Within DFT-r2SCAN, NbCsCl$_6$ [#166] is found to have a formation energy per atom of -1.77 eV per atom.
Au$_2$IBr [#146] was studied in rev-vdW-DF2, where its formation energy per atom equals 0.01 eV per atom.
Within r2SCAN+U, Na3Co2AlO6 [P-3m1] is found to have a formation energy per atom of -1.98 eV per atom.
CrSr$_3$O$_5$ [#59] was studied in r2SCAN+U, where its formation energy per atom equals -2.84 eV per atom.